According to r2SCAN on r2SCAN+rVV10 geometries, a surface Hf atom (bonded to 5 O, and to Cl of the adsorbate; 0.9 Å below the adsorbate-free surface's top heavy atom) beside intact adsorbed Si2Cl6 on bare m-HfO2(001) surface (θ = 0.95 nm⁻²) (remark: the surface is metastable, as it has a lower form; at best metastable, as a reacted form is lower) has a Bader charge of Hf (ground state) of 2.59 e and a Bader charge of Hf (with the core hole, counting its charge) of 2.71 e.